DFT results

compound, symmetry, case, theory, remark, result
GaAs, F-43m, "ordered alloy with Si on 1 of 8 As sites, neutral Ga8As7Si cell of symmetry F-43m, in shear on (111) along [11-2], other stresses relaxed", r2SCAN meta-GGA, -, change in volume when sheared to 21% strain -0.9 %; change in volume when sheared to 24.5% strain -1.3 %; change in volume when sheared to 28% strain -1.7 %; change in volume when sheared to 31.5% strain -2.2 %; change in volume when sheared to 35% strain -2.9 %; change in volume when sheared to 38.5% strain -3.6 %
Ru, P6_3/mmc, "ordered alloy with Hf on 1 of 16 Ru sites, neutral Ru15Hf cell of symmetry P-6m2, in tension along [0001], other stresses relaxed", r2SCAN meta-GGA, "run without spin, though a magnetic state lies lower at the highest stress", volumetric strain at a tensile strain of 15% 8.6 %
orthorhombic NiAl3, Pnma, "cementite-type structure, axes c < a < b, in shear on (010) along [100], other stresses relaxed", r2SCAN meta-GGA, -, change in volume when sheared to 1.4% strain 0.0 %; change in volume when sheared to 3.5% strain 0.1 %; change in volume when sheared to 7% strain 0.4 %; change in volume when sheared to 10.5% strain 0.8 %; change in volume when sheared to 14% strain 1.4 %; change in volume when sheared to 17.5% strain 2.1 %
tetragonal TaAl3, I4/mmm, "D022 structure, in tension along [111], other stresses relaxed", r2SCAN meta-GGA, -, volumetric strain at a tensile strain of 1% 0.7 %; volumetric strain at a tensile strain of 2.5% 1.7 %; volumetric strain at a tensile strain of 5% 3.4 %; volumetric strain at a tensile strain of 7.5% 5.1 %; volumetric strain at a tensile strain of 10% 6.9 %; volumetric strain at a tensile strain of 12.5% 8.4 %
NiGe, Pnma, "MnP-type structure, axes b < a < c, in tension along [010], other stresses relaxed", r2SCAN meta-GGA, -, volumetric strain at a tensile strain of 11.2% 3.3 %; volumetric strain at a tensile strain of 11.9% 3.4 %; volumetric strain at a tensile strain of 12.2% 3.8 %; volumetric strain at a tensile strain of 12.5% 5.7 %
cubic PtAl2, Fm-3m, "fluorite-type structure, in tension along [211], other stresses relaxed", r2SCAN meta-GGA, past the first instability in r2SCAN, volumetric strain at a tensile strain of 7.5% 1.7 %; volumetric strain at a tensile strain of 8.1% 1.7 %; volumetric strain at a tensile strain of 8.8% 1.4 %; volumetric strain at a tensile strain of 10% -1.3 %
WSi2, I4/mmm, "C11b structure, in tension along [111], other stresses relaxed", r2SCAN meta-GGA, past the first instability in r2SCAN, volumetric strain at a tensile strain of 12.5% 8.8 %; volumetric strain at a tensile strain of 15% 10.4 %; volumetric strain at a tensile strain of 17.5% 12.1 %; volumetric strain at a tensile strain of 18.1% 12.5 %; volumetric strain at a tensile strain of 18.8% 12.9 %; volumetric strain at a tensile strain of 19.4% 13.4 %
cubic RuSi, Pm-3m, "in compression along [111], other stresses relaxed", r2SCAN meta-GGA, past the first instability in r2SCAN, (V − V_0)/V_0 at 24% strain in compression -9.4 %; (V − V_0)/V_0 at 26% strain in compression -9.8 %; (V − V_0)/V_0 at 28% strain in compression -10.2 %; (V − V_0)/V_0 at 30% strain in compression -10.4 %
TiO2, I41/amd, "anatase structure, in tension along [100], other stresses relaxed", r2SCAN meta-GGA, -, volumetric strain at a tensile strain of 1% 0.2 %; volumetric strain at a tensile strain of 2.5% 0.7 %
cubic CoAl, Pm-3m, "under a constant hydrostatic tension of 2 GPa, in tension along [111], other stresses relaxed, stress and strain counted from the hydrostatic state", r2SCAN meta-GGA, "run without spin, though a magnetic state lies lower at the highest stress", volumetric strain at a tensile strain of 15% 9.1 %; volumetric strain at a tensile strain of 17.5% 10.5 %; volumetric strain at a tensile strain of 20% 11.9 %; volumetric strain at a tensile strain of 22.5% 13.2 %; volumetric strain at a tensile strain of 25% 14.5 %; volumetric strain at a tensile strain of 27.5% 15.7 %
cubic BeSe, F-43m, "in shear on (111) along [1-10], other stresses relaxed", r2SCAN meta-GGA, -, change in volume when sheared to 38.5% strain -1.3 %; change in volume when sheared to 39.4% strain -1.0 %
cubic BAs, F-43m, "in tension along [221], other stresses relaxed", r2SCAN meta-GGA, -, volumetric strain at a tensile strain of 1% 0.8 %; volumetric strain at a tensile strain of 2.5% 2.0 %; volumetric strain at a tensile strain of 5% 4.0 %; volumetric strain at a tensile strain of 7.5% 6.1 %; volumetric strain at a tensile strain of 10% 8.1 %; volumetric strain at a tensile strain of 12.5% 10.2 %
LiF, Fm-3m, "in shear on (001) along [110], other stresses relaxed", r2SCAN meta-GGA, -, change in volume when sheared to 1.4% strain 0.0 %; change in volume when sheared to 3.5% strain -0.1 %; change in volume when sheared to 7% strain 0.0 %; change in volume when sheared to 10.5% strain 0.1 %; change in volume when sheared to 14% strain 0.3 %; change in volume when sheared to 17.5% strain 0.7 %
ZrC, Fm-3m, "in tension along [110], other stresses relaxed", r2SCAN meta-GGA, -, volumetric strain at a tensile strain of 1% 0.6 %; volumetric strain at a tensile strain of 2.5% 1.5 %; volumetric strain at a tensile strain of 5% 3.0 %; volumetric strain at a tensile strain of 7.5% 4.6 %; volumetric strain at a tensile strain of 10% 6.1 %; volumetric strain at a tensile strain of 12.5% 7.8 %
AlN, F-43m, "in shear on (111) along [11-2], other stresses relaxed", r2SCAN meta-GGA, -, change in volume when sheared to 21% strain -1.8 %; change in volume when sheared to 24.5% strain -2.5 %; change in volume when sheared to 28% strain -3.3 %; change in volume when sheared to 31.5% strain -4.2 %; change in volume when sheared to 35% strain -5.2 %; change in volume when sheared to 38.5% strain -6.4 %
InP, F-43m, "ordered alloy with S on 1 of 8 P sites, neutral In8P7S cell of symmetry F-43m, in tension along [111], other stresses relaxed", r2SCAN meta-GGA, -, volumetric strain at a tensile strain of 1% 0.4 %; volumetric strain at a tensile strain of 2.5% 1.1 %; volumetric strain at a tensile strain of 5% 2.2 %; volumetric strain at a tensile strain of 7.5% 3.6 %; volumetric strain at a tensile strain of 10% 5.0 %; volumetric strain at a tensile strain of 12.5% 6.7 %